Q: What does DFT-r2SCAN give for O on N's site with added H near the interface of pseudomorphic Al0.25Ga0.75N on GaN(0001) (4.2 Å into the GaN from interface 1, the Ga face, (0001), of GaN against Al0.25Ga0.75N) (remark: one site in one model; the passivant doesn't stay bonded at the defect; this method missed its lab check)?
A: The N–H separation at charge state +2 is 1.031 Å, the N-H stretch harmonic vibrational frequency in the +2 charge state is 3254 cm-1, the anharmonic N-H stretch LVM frequency, charge state +2 is 3075 cm-1, the harmonic ω(N-D) at charge state +2 is 2377 cm-1 and the anharmonic ν(N-D), q = +2 is 2282 cm-1.

Q: What does DFT-r2SCAN give for O on N's site with added H near the interface of Al2SiO5 on GaN(0001) (depth 4.1 Å in the GaN, Ga-polar (0001) face against Al$_{2}$SiO$_{5}$, interface 1) (remark: one site in one model; its depth differs with its charge; this method missed its lab check)?
A: The N–H separation at charge state +2 is 1.012 Å, the N-H stretch harmonic vibrational frequency in the +2 charge state is 3529 cm-1, the anharmonic N-H stretch LVM frequency, charge state +2 is 3379 cm-1, the harmonic ω(N-D) at charge state +2 is 2579 cm-1 and the anharmonic ν(N-D), q = +2 is 2498 cm-1.

Task: estimate the DFT-r2SCAN result for an N vacancy plus H close to the interface between Si$_{3}$N$_{4}$ and a polar face of Al$_{0.25}$Ga$_{0.75}$N (cation-polar (0001) Al$_{0.25}$Ga$_{0.75}$N/Si$_{3}$N$_{4}$ interface #1, site 1.4 Å into Al$_{0.25}$Ga$_{0.75}$N) (remark: one site in one model; the passivant doesn't stay bonded at the defect; its depth differs with its charge; this method missed its lab check).
Answer: N–H separation at charge state +2 1.033 Å, N-H stretch harmonic vibrational frequency in the +2 charge state 3168 cm-1, anharmonic N-H stretch LVM frequency, charge state +2 2935 cm-1, harmonic ω(N-D) at charge state +2 2315 cm-1 and anharmonic ν(N-D), q = +2 2191 cm-1